Simulation summary

DFT-r2SCAN run on amorphous In-Zn-O with In:Zn = 1:1, In atom (neighbours O at 2.09, 2.09, 2.11, 2.20 and 2.26 Å; nearest metal Zn at 3.21 Å; 4.7 Å from the defect) at an O vacancy holding one H (charge 0; as H on metal; the missing O was bonded to 3 In; nearest metals In at 2.0 Å, In at 2.3 Å, Zn at 2.8 Å, In at 2.8 Å and Zn at 3.2 Å) (remark: a learned potential made the glass; it may ionize in a larger cell; this form is never the stable one in HSE06) finished: Ns↑ − Ns↓ in the atom's PAW sphere = 0.003 electrons, p spin population ρp inside the atom's PAW sphere = 0.001 electrons, atomic d spin population ρd within the PAW radius = 0.001 electrons
ωB97M-V/SMD//B3LYP-D4 run on aqueous cleavage of the Ti-N bond of Ti(NH2)3-NHTi(NH2)3 (a cluster model of a nitrogen-rich nitride of Ti) by HF2⁻, 3 further explicit waters, etchant at 1 mol/L, a path on which the metal first binds the new group (remark: this method missed its lab check; no saddle was found, so a constrained structure stands in for it; includes the metal's uptake of water; the metal may hold too few waters; forms with a further bridge, which can be much lower, were left out) finished: electronic energy of TS2 (Ti-N bond cleavage) relative to the separated reactants = -447.5 kJ mol⁻¹
harmonic transition-state theory on rev-vdW-DF2 run on the reaction HCOOH* → CHOH* + O* on Ru(10-15) precovered with 0.6 cymene per nm², 1.69 nm² cell, cymene: p-cymene (remark: this method missed its lab check on clean surfaces' barriers; the barrier may be far too high, as the path may not begin at the reactant's lowest pose; the search may have missed a lower arrangement of the layer; any barrier to entering the layer is left out) finished: log10(reaction probability per collision from the gas) at 300 °C, site blocking by the layer ignored = -0.3
r2SCAN+rVV10//rev-vdW-DF2 run on surface reaction Ni(CH2CHCH2)2(a) → Ni(CH2CHCH2)(a) + CH2CHCH2(a) on NiSi(010) terminated by both Ni and Si atoms (cell with b < a < c) (remark: this method puts whole depositions too far uphill) finished: ΔE of reaction with adsorbates at infinite separation = -1.28 eV
rev-vdW-DF2 run on SiHCl3(ads) → SiCl3(ads) + H(ads) on NiSi2(111) (Si termination, Cl precoverage 8.7 nm⁻²), 1.15 nm² cell (remark: the barrier may be too high, as the path starts above the reactants' lowest state; the surface itself rearranges; the layer rearranges into a higher form than its reference, and a lower one may exist) finished: dTS(Si-H), breaking bond = 2.38 Å, modulus of the imaginary harmonic frequency of the transition structure on a rigid slab = 929 cm-1, net QTAIM charge on the adsorbate in the transition state = -0.42 e, zero-point energy correction to the forward activation energy = -0.11 eV
DFT-PBEsol run on Mo (Im-3m, no. 229), randomly distributed Mg_Mo substitutional defects, 3.0 per 100 lattice sites finished: smallest nearest-neighbour separation between magnesium atoms = 2.70 Å, minimum Mg–Mo nearest-neighbor distance = 2.73 Å, smallest nearest-neighbour separation between molybdenum atoms = 2.60 Å
r2SCAN with a full core hole run on amorphous In-Zn oxide (In:Zn = 2:1), O atom (of a hydroxyl; neighbours In at 2.16 Å (which has 6 O), In at 2.17 Å (5 O), In at 2.33 Å (5 O); H at 0.990 Å; 0.99 Å from the defect) at interstitial H (charge +1; as a hydroxyl; nearest metals In at 2.6 Å, In at 2.6 Å, In at 2.7 Å, Zn at 2.8 Å and Zn at 2.9 Å), 1 eV broadening, energy scale calibrated to ZnO's measured peak (remark: not checked against measurements; a learned potential made the glass) finished: O K-edge XANES peak cross-section (only peak) = 1.46 Mb
LDA on r2SCAN+rVV10 geometries run on a free-standing (-111) film of 6 cation layers cut from monoclinic (P21/c) HfO2, 2×1 cell, bare, doped with 2 Y for Hf and 1 O vacancy per 87 Å² cell, dopants in the middle layers (remark: not checked against measurements) finished: E_sol (from bixbyite Y2O3, releasing m-HfO2) = 0.744 eV per Y, absolute change on doping in the vacuum-level difference between the two faces = 0.19 eV
harmonic transition-state theory on RPBE//rev-vdW-DF2 run on reaction RhCp(CO)2* → Rh(CO)2* + (Cp)* on Rh(211) precovered with 7.9 NH per nm², 1.78 nm² cell (remark: an adsorbate's ring lies on the surface, and has nearly left its metal; may be too fast, as any rise to the separated fragments isn't counted) finished: 200 °C forward rate constant, log10(k/s⁻¹) = 8.4, 300 °C forward rate constant, log10(k/s⁻¹) = 9.2, 400 °C forward rate constant, log10(k/s⁻¹) = 9.8
DFT-r2SCAN run on ZrHfO4 (Pc, no. 7), S substitutional on O (SO), on the O site with 2 Hf + 1 Zr neighbours at a mean 2.11 Å, net spin 0 μB at charge +4 and 1 μB at charge +3, in a metastable form at charge +4 (remark: it has rearranged away from the named sites; one charge is never the lowest (negative U); such energies were too low in their lab check) finished: vertical PL energy, conduction band electron captured by the defect at q = +4 = 1.73 eV
DD-RSH-CAM run on Al2SbAs (P-4m2, no. 115), Au substitutional on Al (AuAl), an ordered alloy (remark: spin-orbit coupling matters here, and is left out; may be too deep; less sure for a partly filled d or f shell; a charge may not be stable) finished: (-/2-) defect level above the top of the valence band = 1.14 eV, (-/2-) defect level below the bottom of the conduction band = 0.29 eV
DFT-r2SCAN run on AlOs (Pm-3m, no. 221), Ca diffusing by the vacancy mechanism, on Al's site, paired with a vacancy of Al (remark: this method missed its lab check; an upper bound) finished: Ea for diffusion at constant cv = 3.79 eV
BEEF-vdW on rev-vdW-DF2 geometries run on bare Cu(100), ordered monolayer of the alcohol C4H10O (R-OH → RO* + ½ H2, R = butyl), 3.94 molecules per nm², 1 per cell (remark: not checked against measurements) finished: grafting energy per molecule from the vapour onto the ungrafted surface (favourable when negative) = -0.30 eV, work function of the bare surface = 4.73 eV
DFT-r2SCAN run on O vacancy plus added NH near the interface between amorphous HfO2 and the amorphous In2O3 beneath it, 0.0 Å into the amorphous HfO2 from interface 1 (remark: one site in one model; shallow levels aren't counted; the passivant doesn't stay bonded at the defect; the defect moves or rebonds away from this site; includes a wider rearrangement of the stack; its depth differs with its charge) finished: lowest-formation-energy charge state with the Fermi level at the valence band edge of amorphous In2O3 = 5 e
LAK on r2SCAN geometries run on amorphous In-Zn-O with In:Zn = 5:1, O atom (bonded to 3 In and 1 Zn; 3.04 Å from the defect) at an O vacancy holding one H (charge +1; as H on metal; the missing O was bonded to 3 In; nearest metals In at 2.0 Å, In at 2.0 Å, In at 2.2 Å, Zn at 3.3 Å and In at 3.6 Å) (remark: such values missed their lab check; a learned potential made the glass) finished: ¹⁷O C_Q = -3.24 MHz
DFT-r2SCAN run on amorphous Ga-Zn-O with Ga:Zn = 2:1, Ga atom (bonded to 4 O; 3.74 Å from the defect) at interstitial H (charge +1; as a hydroxyl; nearest metals Zn at 2.4 Å, Zn at 2.5 Å, Ga at 2.6 Å, Zn at 2.7 Å and Ga at 3.0 Å) (remark: such values missed their lab check; a learned potential made the glass; includes a lasting rearrangement of the glass) finished: ⁷¹Ga C_Q = 15.5 MHz, EFG asymmetry parameter η = 0.00